Computed values

With DFT-PBEsol, we obtain for CrWPt₁₀ in I4/mmm an energy of mixing from CrPt5 and WPt5 in the P4/mmm structure of -10.71 meV/atom, a Poisson's ratio (Hill average) of 0.344, a longitudinal speed of sound in a polycrystal of 4.521 km/s, a transverse speed of sound in a polycrystal of 2.205 km/s and an elastic Debye temperature of 300.7 K.